Calculations on Mo3HfO8 (P3m1) with HSE06 yield a calculated band gap of 1.94 eV.